First-principles data

| crystal | case | theory | remark | ¹⁷O QCC (C_Q) [MHz] |
|---|---|---|---|---|
| InGaZnO4 in the amorphous state | O atom (bonded to 1 In and 2 Ga; 2.86 Å from the defect) at an O vacancy holding one H (charge -1; as H on metal; the missing O was bonded to 1 In and 2 Ga; nearest metals Ga at 1.5 Å, Zn at 1.6 Å, Zn at 2.3 Å, Ga at 2.5 Å and Ga at 3.0 Å) | HSE06 on r²SCAN geometries | such values missed their lab check; a learned potential made the glass; metals trap two of the electrons, and in HSE06 such forms are almost never as stable as charge +1 | 6.23 |
| amorphous indium gallium zinc oxide with an atomic ratio of In:Ga:Zn = 1:2:1 | O atom (bonded to 1 In, 1 Ga and 2 Zn; 3.17 Å from the defect) at an O vacancy holding two H (charge 0; as two H on metals; the missing O was bonded to 1 In, 2 Ga and 1 Zn; nearest metals Zn at 1.9 Å, Ga at 2.0 Å, In at 2.2 Å, Ga at 3.0 Å and Ga at 3.2 Å) | HSE06 on r²SCAN geometries | such values missed their lab check; a learned potential made the glass; includes a lasting rearrangement of the glass | 3.06 |